Simulation summary

Ni7Zn in #225 by MACE-MPA-0 (machine-learned potential) -> softest optical mode frequency at q = 0 (negative if unstable) 123.5 cm⁻¹
dhcp Al in P63/mmc, +0.75% biaxial strain in the (0001) plane by DFT (LDA) -> softest optical mode frequency at q = 0 (negative if unstable) 82.57 cm⁻¹
tungsten bronze K2LaNb5O15, -3.6% biaxial strain in the (001) plane by DFT (r2SCAN) -> softest optical mode frequency at q = 0 (negative if unstable) -268.7 cm⁻¹, direction-averaged optical dielectric constant 5.434, directionally averaged long-wavelength refractive index 2.331, birefringence Δn (n_e − n_o) 0.080
Hf5Mn4Ru in #123 by SevenNet-0 (machine-learned potential) -> softest optical mode frequency at q = 0 (negative if unstable) 25.06 cm⁻¹